Simulation summary

NaAgCdSiO₄ (I-4); RPA@r2SCAN; ΔE_f: -1.85 eV atom⁻¹